Calculated properties

Q: What does HSE06 hybrid DFT give for TiCu2Ga (space group #225)?
A: The calculated band gap is 0.00 eV.